When Cl randomly substituted for Si in nickel monosilicide (Pnma, No. 62) (12% of Si sites, equivalent to 6.2 per 100 total lattice sites, no thermal vibrations, isotropic average) is calculated with LDA + Kubo-Greenwood on PBEsol geometries, the residual electrical resistivity is 134 μΩ cm and the ρ_res/c (c = defect concentration) is 21 μΩ cm per % of sites.
We ran r²SCAN on an O atom (bonded to 2 In and 2 Zn at 2.01 to 2.19 Å) in indium zinc oxide (amorphous, 1 In per 2 Zn) (pristine, quenched model 7) (remark: such values missed their lab check; a learned potential made the glass; the sign means little, as η is near 1) and found that its ¹⁷O C_Q is -3.24 MHz and its electric field gradient asymmetry parameter is 0.90.
We ran HSE06 on r²SCAN geometries on an O atom (bonded to 4 In at 2.08 to 2.55 Å) in indium gallium oxide (amorphous, 1 In per 5 Ga) (pristine, quenched model 3) (remark: such values missed their lab check; a learned potential made the glass; the sign means little, as η is near 1) and found that its ¹⁷O C_Q is -4.14 MHz.
When the Al-Zn pair (AlGa–ZnGa) in β-gallium oxide (charge -1, on the Ga site with 6 O at 1.94 to 2.07 Å, atom: O with 1 Ga at 1.81 Å, 1 Al at 1.84 Å and 1 Zn at 2.03 Å, 1.8 Å from the defect) is calculated with PBEsol ΔSCF on r²SCAN geometries (remark: such values missed their lab check), the O 1s binding energy shift with respect to the corresponding site in the pristine bulk is -0.84 eV and the O 1s core-level binding energy shift relative to the average over O sites in the perfect crystal is -1.06 eV.
When the H interstitial (H_i) in zinc-blende ZnSe (F-43m, No. 216) (net charge +1 e) is calculated with r²SCAN (remark: rough, as an atom is too loosely held to be harmonic), the bond-stretching force constant k between H and its nearest Se neighbor is 18.7 eV/Å², the bond-stretching force constant k between H and its nearest Zn neighbor is -0.2 eV/Å², the H–Zn stretching force constant for the 2nd to 4th nearest Zn atoms is 0.2 eV/Å² and the H–Se stretching force constant for the 2nd to 4th nearest Se atoms is 0.2 eV/Å².
We ran HISS on the N-N pair (NO–NO) in baddeleyite-type hafnium oxide (3-fold Hf-coordinated O site (mean distance 2.08 Å) and 3-fold Hf-coordinated O site (mean distance 2.08 Å), total magnetic moment 2 μB for q = +2 and 1 μB for q = +1) (remark: the spin is unsure; such barriers missed their lab check, and real ones can be far lower) and found that its classical electron capture barrier at charge +2 from the configuration coordinate diagram is 1.06 eV and its activation barrier for capture of an electron at charge +2, Marcus model is 0.81 eV.
When subsurface interstitial F under the Si-terminated PtSi(011) surface (axes b < a < c, the most weakly bound atom of an adsorbed layer of 5.1 F atoms/nm² (4 per cell), with the others left on the surface, most stable site up to 2.37 Å deep) is calculated with rev-vdW-DF2 (remark: this method missed its lab check on pure metals), the energy with respect to surface-adsorbed F is 3.31 eV.
When an intermediate of the gas-phase ligand exchange ReCl5 + AlI3 → ReCl4I + AlClI2 (triplet, with both the old and the new bonds) is calculated with ωB97X-D3(BJ), the Al–Cl distance (bond formed in the reaction) is 2.24 Å and the Mayer bond order of the Al–Cl bond formed in the reaction is 0.75.
We ran PBEsol ΔSCF on r²SCAN+rVV10 geometries on an N atom (bonded to 2 C and Sn; N-C 1.43 to 1.44 Å, N-Sn 2.13 Å) of intact adsorbed Sn(NMe2)4 on bare cubic TaN(100), distorted (coverage 0.65 per nm²) (remark: not checked against measurements; the thin slab distorts; the surface is metastable, as it has a lower form; the slab is probably too thin, so it may be 0.4 eV off; at best metastable, as a reacted form is lower) and found that its vacuum-referenced N 1s binding-energy shift (using the adsorbate-free surface work function) relative to N bonded to 2 C and Sn in gaseous Sn(NMe2)4 is -1.27 eV.
We ran LAK on r²SCAN geometries on an In atom (neighbours O at 2.10, 2.12, 2.15 and 2.21 Å; H at 1.80 Å; nearest metal Zn at 3.03 Å; 1.8 Å from the defect) at an O vacancy with one H 2.4 Å away (charge 0; as H on metal; the missing O was bonded to 2 In, 1 Ga and 1 Zn; the metals nearest to the vacant site are In at 2.0 Å, In at 2.1 Å, Ga at 2.2 Å, Zn at 2.5 Å and Zn at 3.6 Å) in non-crystalline In–Ga–Zn oxide with [In]:[Ga]:[Zn] = 1:3:2 (remark: not checked against measurements; a learned potential made the glass; the isotropic part lacks core polarization; this form is never the stable one in HSE06) and found that its isotropic part of the ¹¹⁵In hyperfine tensor is 88.0 MHz, its ¹¹⁵In HFCC (smallest-magnitude principal component) is 80.0 MHz, its ¹¹⁵In HFCC (intermediate-magnitude principal component) is 80.0 MHz and its largest-magnitude principal value of the ¹¹⁵In hyperfine tensor is 102 MHz.
When a Zn atom (bonded to 3 O; to 4 O without the defect; 2.68 Å from the defect) at an O vacancy (charge 0; the missing O was bonded to 1 In and 3 Zn; nearest metals In at 1.8 Å, Zn at 1.9 Å, Zn at 2.1 Å, Zn at 2.7 Å and Zn at 3.7 Å) in amorphous In-Ga-Zn oxide (In:Ga:Zn = 5:1:6) is calculated with r²SCAN (remark: not checked against measurements; a learned potential made the glass; with the core hole its sign may differ), the Zn 1s BE shift (initial state only) vs. mean Zn BE of the defect-free film is 0.85 eV and the initial-state Zn 1s core-level shift (CLS) from the same atom's binding energy in the pristine structure is 0.73 eV.
We ran rev-vdW-DF2 on a single Pb adatom on Si(100)-(2×1), with one Cl on each dimer atom (remark: the same calculation in r2SCAN+rVV10 missed its lab check on barriers; the adatom is metastable, as it's lower once it enters or rearranges the surface) and found that its lowest hopping diffusion barrier is 0.853 eV.
We ran LAK on r²SCAN geometries on an O atom (of a hydroxyl; neighbours Ga at 1.98 Å (which has 4 O), In at 2.24 Å (5 O), In at 2.31 Å (6 O); H at 1.031 Å; 1.03 Å from the defect) at interstitial H (charge +1; as a hydroxyl; nearest metals In at 2.6 Å, In at 2.7 Å, Ga at 2.7 Å, In at 2.8 Å and In at 3.0 Å) in non-crystalline In–Ga–Zn oxide with [In]:[Ga]:[Zn] = 2:1:2 (remark: such values missed their lab check; a learned potential made the glass; the sign means little, as η is near 1) and found that its ¹⁷O C_Q is -3.11 MHz and its electric field gradient asymmetry parameter is 0.81.
We ran HSE06 on the Si dangling bond backed by N_2O, with added S, in the interface region of Si4O5N2 on a Si(001) substrate (1.9 Å from interface 1 on the amorphous Si4O5N2 side) (remark: one site in one model) and found that its spin-only total magnetic moment of the supercell, charge state -1 is 0.00 μ_B, its d_min of the S atom (bond to Si, q = -1) is 1.985 Å and its IAO charge of the S atom, charge state -1 is -0.71 e.
When heavily doped ZnSe (F-43m) with 1.56% substitution of Se by As ([As] = 3.4×10²⁰ cm⁻³) (periodically repeated neutral dopants, lattice constants fixed at the undoped r2SCAN values, no SOC) is calculated with TASK on r²SCAN geometries (remark: not checked against measurements; its carriers are neither clearly free nor bound; the valence band edge is ill-defined), the computed VBM-referenced mean energy of the in-gap impurity band (IB) for majority spin is 0.07 eV, the computed offset from the valence band maximum to the bottom of the majority-spin in-gap dopant band is 0.04 eV, the computed height of the majority-spin in-gap dopant band top above the VB edge is 0.14 eV, the occupancy of the majority-spin in-gap impurity band is 85 %, the As contribution to the majority-spin impurity band in the band gap is 15 % and the contribution of the atoms neighboring As to the majority-spin in-gap impurity band is 12 %.
We ran harmonic transition-state theory on rev-vdW-DF2 on the reaction CH3CH2OH* → CH3CHOH* + H* on Ir(111) precovered with 1.9 (Cp) per nm² (1.61 nm² cell) (remark: this method missed its lab check on clean surfaces' barriers; the layer has a lower arrangement that the search missed; any barrier to entering the layer is left out) and found that its log10 of the reactive sticking coefficient at 300 °C, neglecting site blocking by the layer is -3.1.
When an O atom (bonded to 2 In and 1 Ga; 3.92 Å from the defect) at interstitial H (charge +1; as a hydroxyl; nearest metals Ga at 2.3 Å, Ga at 2.4 Å, Ga at 2.7 Å, Ga at 2.8 Å and In at 2.9 Å) in amorphous In-Ga oxide (In:Ga = 1:1) is calculated with LAK on r²SCAN geometries (remark: such values missed their lab check; a learned potential made the glass), the ¹⁷O C_Q is 4.14 MHz.
When the etch step (*N)SiF3 + Cl(g) → *N• + SiClF3(g) (Cl• breaking the last Si-N back bond, from the Si side; once the site has reacted with 2 HF) on β-Si3N4(0001) with 6.0 F and 6.0 NH per nm² (1.50 nm² cell) is calculated with transition-state theory on HSE06-D3(BJ)//r²SCAN+rVV10 with a ωB97M-V cluster correction (remark: r2SCAN+rVV10 missed its lab check on barriers; semilocal DFT tends to lower or remove radicals' barriers; without the halogen atom's spin-orbit coupling), the log10 r (r in s⁻¹ per free site) from the gas phase at 1 Torr, 25 °C is -3.4, the log10 r (r in s⁻¹ per free site) from the gas phase at 1 Torr, 250 °C is -0.4 and the log10 r (r in s⁻¹ per free site) from the gas phase at 1 Torr, 600 °C is 1.3.
We ran rev-vdW-DF2 on the band of the rock of CH3 bonded to Si (the highest in wavenumber of 3 such; 3 modes per cell) at the reacting site before the step O-SiMe3* + Si2Cl6 → O-Si(SiCl3)Cl2* + SiMe3Cl (earlier: SiMe3(NMe2) binds at O-H and loses NMe2 as HNMe2; SiCl3 = trichlorosilyl) on α-cristobalite SiO2(101) slab bearing 4.9 single silanols (≡Si-OH) per square nanometer of surface (cell area 1.6 nm²) (remark: not checked against measurements) and found that its IR intensity per cell with the field normal to the surface is 23 km/mol.
When V at the Σ3 (112)[1-10] symmetric tilt grain boundary in bcc Mo (one solute atom per 0.73 nm²) is calculated with RPBE (remark: only its sign in r2SCAN was checked against measurements), the free-surface minus interface segregation energy per solute atom (Rice-Wang, negative = embrittling), with the most stable site on either fracture surface is -0.16 eV.
When a surface O atom (bonded to 2 In, and to Hf of the adsorbate; 0.8 Å below the adsorbate-free surface's top heavy atom) beside reacted HfCl4 (split into Cl3Hf (on In and O) and Cl (on In)) on In2O3(111) (bixbyite, hydroxylated, bridging OH: 3.4 nm⁻²) (adsorption density 0.56 nm⁻²) is calculated with HSE06 ΔSCF on r²SCAN+rVV10 geometries (remark: its lab check passed, but had no case like this; other products may be lower), the BE(O 1s) relative to E_vac of the surface prior to adsorption (single-line experimental calibration) is 534.33 eV and the O 1s core-level shift with respect to the substrate line is 0.50 eV.
When interstitial C at the coincidence interface of Al3Sc(111) with N-terminated wurtzite AlN(000-1) (A = 1.16 nm² per solute, coincidence lattice of 4:13 surface meshes, azimuthal rotation 13.9°, AlN strained by 3.2% and 3.2%) is calculated with r²SCAN (remark: not checked against measurements; an idealized interface, with no sites tried inside the AlN; the conductor would break within itself first; the fracture surfaces are metastable), the surface segregation energy of an interstitial solute from bulk Al3Sc onto the Al3Sc fracture surface (< 0 when bound) is -0.90 eV.
We ran DD-PBE0 on HSE06 geometries on the Ga-Ge pair (GaZr–GeZr) in m-zirconia (charge 0, spin 1/2, about C1 symmetry, nucleus: O with 1 Ga at 1.91 Å and 2 Zr at 2.21 to 2.25 Å, 2.26 Å from the atom with the most spin) (remark: a lower, rearranged state exists) and found that its ¹⁷O A_iso is -62.9 MHz, its anisotropic ¹⁷O hyperfine coupling constant b (A∥ = a + 2b) is -61.5 MHz, its ¹⁷O nuclear quadrupole coupling e²Qq/h is -4.84 MHz and its Voronoi atomic spin population ρ is 0.377 electrons.
When a surface N atom (bonded to 3 Al, and to Al of the adsorbate; level with the adsorbate-free surface's top heavy atom; one of 2 alike) beside reacted AlEt3 (split into C4H10Al (on Al and N) and C2H5 (on Al)) on clean AlN(10-10) surface (adsorption density 1.08 nm⁻²) is calculated with r²SCAN ΔSCF on r²SCAN+rVV10 geometries (remark: its lab check passed, but had no case like this; other products may be lower), the BE(N 1s) relative to E_vac of the surface prior to adsorption (single-line experimental calibration) is 401.05 eV, the N 1s core-level shift with respect to the substrate line is -0.06 eV, the initial-state part of BE(N 1s) − BE(substrate N 1s) is -0.18 eV and the final-state term of ΔE_B(N 1s) relative to the substrate peak is 0.12 eV.